When tetragonal PbCdAg2Te4 (I-42m) is calculated with PBEsol, the compression modulus is 43 GPa.

When rhombohedral MgI2 (R-3m) is calculated with HSE06+D3, the unit-cell edge length a is 4.153 Å, the lattice parameter c is 21.30 Å, the calculated density is 4.354 g cm⁻³ and the average nearest-neighbour interatomic distance is 2.915 Å. In experiments on MgI2 (hexagonal, P-3m1), the density is 4.43 g/cm³.

When Ba3In2O5Se (P4/mmm) is calculated with HSE12s, the softest optical mode frequency at q = 0 (negative if unstable) is 49.22 1/cm.

When BiAg2GaS4 (I-4) is calculated with HSE06 (remark: without LO-TO splitting), the maximum zone-center phonon frequency (no LO-TO splitting) is 334 1/cm.

When rhombohedral TlLi2AsCl6 (R-3) is calculated with PBEsol, the formation energy is -1.25 eV atom⁻¹.

We ran HSE06 on orthorhombic PdHf2Si2 (Immm) (pressurized to 4.5 GPa) and found that its softest optical mode frequency at q = 0 (negative if unstable) is 126.3 1/cm.

We ran HSE06 on AlGaSb2O8 (P2) and found that its theoretical bandgap energy is 3.70 eV.

We ran PBEsol on Pb4Se3Te (Cmmm) and found that its formation energy is -0.49 eV atom⁻¹.

We ran optB86b-vdW on hexagonal AlPt5 (P-62m) and found that its density of states within about 0.2 eV of the Fermi energy is 0.965 states/eV per atom.

When monoclinic Ta2SiGe3 (C2) is calculated with MACE-MPA-0 (machine-learned potential), the isotropic shear modulus μ (Hill approximation) is 119.2 GPa, the Hill-averaged Young's modulus is 296.6 GPa, the Poisson's ratio νH in the Hill approximation is 0.244, the longitudinal wave velocity of the polycrystalline aggregate is 5.747 km s⁻¹, the aggregate shear-wave velocity VS is 3.345 km s⁻¹ and the θD from elastic constants is 440.4 K.

When rhombohedral TiMnF6 (R-3) is calculated with PBEsol, the theoretical bandgap energy is 1.17 eV.

When tetragonal Al2GaP2As (I-4m2) (under biaxial strain of +3% in the (001) plane) is calculated with PET-OMAD-S (machine-learned potential), the V/N is 21.7 Å^3/atom.

We ran PBEsol on rhombohedral AcCsSeTe (R3m) (-2.4% axial strain in the [0001] direction) (remark: without LO-TO splitting) and found that its maximum zone-center phonon frequency (no LO-TO splitting) is 127 1/cm.

When CuAgB2S4 (I-4) (-1.2% biaxial strain in the (100) plane) is calculated with PBEsol, the V/N is 14.6 Å^3/atom.

When trigonal Zn3Mg3S2Te4 (P3m1) (cell parameters taken from Cd3Zn3S2Te4) is calculated with r2SCAN, the average nearest-neighbour interatomic distance is 2.578 Å and the average distance from the Mg site to its 4 nearest neighbors is 2.694 Å.

When cubic NdCd2Mg (Fm-3m) is calculated with HSE06 (remark: doubtful: the run may have ended in a false, metastable or unconverged electronic or spin state), the net spin moment is 0.97 μ_B/atom.

We ran HSE06 on orthorhombic MgAgBa2 (Amm2) and found that its formation energy is -0.14 eV atom⁻¹.

We ran TASK on monoclinic LuFCl2 (C2/c) and found that its me* is 1.01 m₀.

When orthorhombic Pt4MoZr (Pmmm) is calculated with PET-MAD-S 1.6 (machine-learned potential), the formation energy is -0.69 eV atom⁻¹.

When monoclinic CdAgKS2 (P2/c) is calculated with PBEsol (remark: without LO-TO splitting), the maximum zone-center phonon frequency (no LO-TO splitting) is 346 1/cm.

When orthorhombic Sr3BaSbBr5 (Imm2) (under biaxial strain of -1.6% in the (010) plane) is calculated with BEEF-vdW, the strain energy Es is 3.033 meV per atom and the avg. in-plane stress (+ = tension) is -0.764 GPa.

We ran PET-OMat-S (machine-learned potential) on cubic inverse perovskite Ca3GeO (+0.75% axial strain in the [001] direction) (remark: without LO-TO splitting) and found that its maximum zone-center phonon frequency (no LO-TO splitting) is 327 1/cm.

When zinc-blende AlP (F-43m) (+2% axial strain in the [110] direction) is calculated with DD-r2SCANH, the theoretical bandgap energy is 2.38 eV. Experimentally, unstrained AlP (F-43m) has a band gap of 2.49 eV (300 K, indirect).

When HgSnSe2 (P4/mmm) is calculated with r2SCAN, the softest optical mode frequency at q = 0 (negative if unstable) is -25.55 1/cm.